DFT results

Compound; Space group; Theory; Result
CeTiO₄; P2/c; DFT (r2SCAN); "m_e* (19° from a*) 5.0 m0; electron effective mass at 19° from the c axis 22 m0; conduction-band effective mass along b 28 m0"
MgZnS₂; Pmc2₁; DFT (r2SCAN); "effective electron mass in the a direction 0.22 m0; electron mass parallel to the c-axis 0.27 m0; conduction-band effective mass along b 0.28 m0"
In₂GaAlS₆; C2/c; DFT (r2SCAN); "m_e* (20° from [101̄]) 0.40 m0; m_e* (20° from [101]) 0.46 m0; conduction-band effective mass along b 0.56 m0"
C18H22CuN4O8; P-1; r2SCAN+rVV10; m_e* (10° from [11̄0]) 13 m0